Computed values

Bi$_2$Sb$_4$SeTe$_8$ (Cm), (001) in-plane biaxial strain of +3.6%
functional: r²SCAN
computed minimum direct band gap: 0.249 eV

Rb$_3$CsP$_2$Br$_{10}$ (Pmm2), under 1.5 GPa
functional: optB88-vdW
computed minimum direct band gap: 2.472 eV

InSe, 2D sheet
functional: r²SCAN
computed minimum direct band gap: 2.006 eV

C10H10Cl4N2Pt (C2/m), at 6 GPa
functional: optB88-vdW
computed minimum direct band gap: 0.952 eV

BiGaS (C2/m), +1% (100) biaxial strain, out-of-plane dimension fixed
functional: r2SCAN+D3(BJ)
computed minimum direct band gap: 0.390 eV

C$_{10}$H$_{10}$Cl$_2$CdN$_6$O$_2$ (P-1), under 2 GPa
functional: HSE12s
computed minimum direct band gap: 3.780 eV

SnZn$_2$GeAsSb$_3$ (P1), under 1.5 GPa
functional: HSE
remark: doubtful
computed minimum direct band gap: 0.651 eV

As$_2$Se$_3$ (C2/m), +2% [010] uniaxial strain, lateral dimensions fixed
functional: PBEsol+D3(BJ)
computed minimum direct band gap: 0.520 eV
measured: unstrained As2Se3 (phase not stated): smallest direct gap = 2.0 eV (single crystal, 300 K, optical absorption)